Compound  Symmetry  Method  Result
MgZnSe2  Pmc21  r²SCAN+rVV10  maximum phonon wavenumber 336 1/cm; highest zone-center longitudinal optical phonon frequency 336 1/cm; phonon band center 173 1/cm; Debye temperature from the mean phonon frequency 332 K; widest gap in the phonon density of states 42 1/cm; zero-point energy (ZPE) 32.2 meV/atom
Sr2ZnSbAs  Cmc21  r²SCAN+rVV10  cell volume per atom 30 A^3/atom